Simulation summary

NiPt2Fe in P4/mmm, no. 123, uniaxially strained by -1.5% along [001] | r²SCAN | cell volume per atom 13.5 Å3/atom